Computed values

PET-MAD-S 1.6+D3(BJ) (machine-learned potential) gives rhombohedral ordered InTe0.5Se0.5 (R3m) a shear modulus (Hill average) of 14.36 GPa, a Young's modulus (Hill average) of 36.56 GPa, an elastic constant C11 of 61.85 GPa, an elastic constant C12 of 19.98 GPa, an elastic constant C13 of 12.55 GPa and an elastic constant C33 of 37.19 GPa.
MACE-MPA-0 (machine-learned potential) gives rhombohedral BiRuO3 (R3c) a shear modulus (Hill average) of 36.34 GPa, a Young's modulus (Hill average) of 99.26 GPa, an elastic constant C11 of 211.4 GPa, an elastic constant C12 of 155.1 GPa, an elastic constant C13 of 92.61 GPa and an elastic constant C33 of 116.0 GPa.
PET-OMat-S (machine-learned potential) gives Li5ZrP3 (C2/c) a shear modulus (Hill average) of 30.46 GPa, a Young's modulus (Hill average) of 75.03 GPa, a Poisson's ratio (Hill average) of 0.232, a longitudinal speed of sound in a polycrystal of 6.202 km/s, a transverse speed of sound in a polycrystal of 3.666 km/s and an elastic Debye temperature of 462.9 K.
DFT-PBEsol gives trigonal ordered In0.75Al0.25N (P3m1) a shear modulus (Hill average) of 61.22 GPa, a Young's modulus (Hill average) of 161.4 GPa, an elastic constant C11 of 229.9 GPa, an elastic constant C12 of 107.2 GPa and an elastic constant C13 of 96.44 GPa.
PET-OMat-S (machine-learned potential) predicts that orthorhombic PtNiRuSi6 (Imm2) has a shear modulus (Hill average) of 34.74 GPa and a Young's modulus (Hill average) of 96.83 GPa.
PET-OMat-S (machine-learned potential) gives hexagonal zirconium monocarbide (P63/mmc) a shear modulus (Hill average) of 72.76 GPa and a Young's modulus (Hill average) of 190.7 GPa. Experimentally, ZrC (B1, Fm-3m) has a Young's modulus of 400 GPa. Experimentally, ZrC (Fm-3m) has a shear modulus of 166 GPa (polycrystal, 298 K).
PET-OMat-S (machine-learned potential) predicts that monoclinic Cd6STe5 (Cm) has a shear modulus (Hill average) of 13.37 GPa and a Young's modulus (Hill average) of 35.77 GPa.
Stillinger-Weber (force field) gives trigonal Zn6SSe2Te3 (P3m1) a shear modulus (Hill average) of 33.65 GPa, a Young's modulus (Hill average) of 88.97 GPa, an elastic constant C11 of 147.6 GPa, an elastic constant C12 of 69.78 GPa, an elastic constant C13 of 51.65 GPa and an elastic constant C33 of 117.4 GPa.